r2SCAN+rVV10 gives Ta8Ni3C (space group #89) a DOS near EF (about ±0.4 eV) of 0.711 states/eV per atom.

GLLB-SC predicts that Cs4AuCuAs2 (space group #12) (6 GPa) has a calculated E_gap of 1.7 eV.

LDA gives Pd2AgSn (space group #225) a ΔHf of -0.4 eV/atom.

GGA-PBEsol gives OsRuFe2P8 (space group #12) (remark: without LO-TO splitting) a top zone-centre optical mode of 507 1/cm.

r2SCAN+D4 gives Ga3AlPAs3 (space group #25) (under biaxial strain of +1.5% in the (001) plane) a static dielectric constant ε0 of 12.

r²SCAN predicts that WTaNbMo3 (space group #35) has a DOS near EF (about ±0.2 eV) of 0.500 states/eV per atom, an orientationally averaged unscreened plasma frequency of 6.982 eV and a (ρλ)_avg over directions of 8.550 10⁻¹⁶ Ω m².

vdW-DF2 gives TiNI (space group #129) a softest optical mode frequency at q = 0 (negative if unstable) of -77.28 1/cm.

r²SCAN gives TiNbGe2As2 (space group #99) an average volume per atom of 17 A^3/atom.

GGA-PBEsol predicts that SrSeO4 (space group #88) (remark: without LO-TO splitting) has a top zone-centre optical mode of 844 1/cm.

GGA-PBEsol gives MoN2 (space group P-6m2) (at 5 GPa) a softest optical mode frequency at q = 0 (negative if unstable) of 585.6 1/cm, an isotropic average of the lattice thermal conductivity tensor at 300 K of 181.1 W/m-K, a κph(300 K) perpendicular to the c axis of 166.2 W/m-K, a c-axis lattice thermal conductivity at 300 K of 210.8 W/m-K and an orientation-averaged phonon thermal conductivity at 300 K for isotopically pure material of 255.8 W/m-K.

rVV10 gives CdGe3I8 (space group #166) a second-order elastic constant C33 of 28.01 GPa, a second-order elastic constant C44 of 6.58 GPa, a maximum zone-centre vibrational frequency of the computational cell of 160.2 1/cm, an energy of mixing ΔE_mix (reference states: GeI2 and CdI2, both in space group R-3m) of 2.859 meV/atom and a Poisson's ratio (Voigt–Reuss–Hill average) of 0.295.

GGA-PBEsol predicts that CaLaIn4 (space group #44) ([100] axis strained uniaxially by -3%) has a DOS near EF (about ±0.2 eV) of 0.540 states/eV per atom, an energy relative to the unstrained structure of 5.173 meV/atom and a σ (uniaxial, tension positive) of -2.069 GPa.